Nb2AsP (Imm2), -0.75% biaxial strain in the (001) plane; GGA-PBE; volume: 16.8 A^3/atom
Mg8GdIn4 (#12); PBE+U; total magnetic moment per atom: 0.00 μ_B/atom